Calculated properties

SrCu2As2, (100) film, about 11 Å thick (on the ordered crystal's own axes) / HSE06 / workfunction: 4.0 eV
BaO8Cl2 (Fddd), N substituting for O (2-fold site), 1 in 32 / r2SCAN+D4 / substitution energy: 4.5 eV